Simulation summary

When rock-salt SmTe (explicit 4f valence electrons) is calculated with r²SCAN, the μ_spin(Sm) is 5.83 μB.

We ran r²SCAN on NaCl-type SmS (explicit 4f valence electrons) and found that its μ_spin(Sm) is 5.68 μB.